Calculated properties

reidite (ZrSiO4) [I41/a], (001) surface, 5.2 Å film by LDA -> computed smallest direct gap 4.149 eV
beta-RuP4 [P-1] by HSE06@PBE -> computed smallest direct gap 2.148 eV; vs experiment: band gap 0.64 eV (h, triclinic, powder, 400 to 550 K, thermal gap, twice the resistivity activation energy, resistivity vs temperature)
As2 Ga3 In1 Sb2 [P3m1], (11-20) slab, 4.3 Å film by PBE -> computed smallest direct gap 1.494 eV
wurtzite HgTe, (10-10) slab, 15.9 Å film by PBE -> computed smallest direct gap 0.211 eV; vs experiment: bulk HgTe (zincblende, F-43m): band gap 0.0 eV (298 K, zero-gap, direct)